ZnSnN2 (space group Pca21) by HSE06 (remark: doubtful: it includes the strain energy of another functional's geometry) → energy relative to the Pna21 order 85.84 meV/atom
ZnGeN2 (zinc germanium nitride) (space group Pmc2_1, No. 26) by AM05 → energy relative to the Pna21 order 23.34 meV/atom